Computed values

| Formula | Space group | Case | Method | Remark | Result |
|---|---|---|---|---|---|
| Cr2 K2 O8 Sr1 | R$\bar{3}$m | $\mathrm{V_{Sr}}^{0}$ defect, 52-atom simulation cell | RS-DDH | - | net spin magnetic moment per cell 2 μ_B; largest on-site spin moment 0.188 μ_B |
| K3CrO8 | I-42m | Cs substituting for K (12-fold site), 1 in 6 | r2SCAN | - | net spin magnetic moment per cell 2 μ_B; largest on-site spin moment 1.121 μ_B |
| potassium germanium chloride | P2$_{1}$/m | $\mathrm{Sb_{Ge}}$ defect, 1 of 6 replaced | PBEsol | - | net spin magnetic moment per cell 1 μ_B; largest on-site spin moment 0.214 μ_B |
| YSi3 | I4/mmm | V substituting for Y (site 2 of 2), 1 in 8 | PBEsol | doubtful | net spin magnetic moment per cell 1.752 μ_B |
| Cr3 Fe1 Mn2 O8 | R$\bar{3}$m | $\mathrm{V_{Mn}}^{0}$ defect, 28-atom simulation cell | vdW-DF-cx | doubtful: the run may have ended in a false, metastable or unconverged electronic or spin state | net spin magnetic moment per cell 8.934 μ_B |
| delafossite copper aluminum oxide | R$\bar{3}$m | $\mathrm{Ni_{Al}}$ defect, 1 of 7 replaced | r²SCAN-L | - | net spin magnetic moment per cell 1 μ_B; largest on-site spin moment 1.295 μ_B |
| Hf3ZrS7Se | Pm | neutral S vacancy (site 1 of 7), 24-atom cell | vdW-DF-C09 | doubtful: the moment doesn't fit the electron count, so bands are partly filled on this k-mesh | net spin magnetic moment per cell 1.572 μ_B; largest on-site spin moment 0.367 μ_B |
| Ba3 Nb2 O9 Sr1 | P$\bar{3}$m1 | $\mathrm{Re_{Nb}}$ defect, 25% Re-doped | AM05 | - | net spin magnetic moment per cell 2 μ_B; largest on-site spin moment 1.307 μ_B |